{"compound": "InGaZnO4 (amorphous, low density, 5.24 g/cm³)", "system": "O atom (bonded to 2 In and 1 Ga at 1.81 to 2.07 Å), defect-free, melt-quenched sample 4", "method": "r2SCAN with semicore states", "remark": "such values missed their lab check; a learned potential made the glass", "oxygen-17 quadrupolar coupling C_Q [MHz]": 5.19}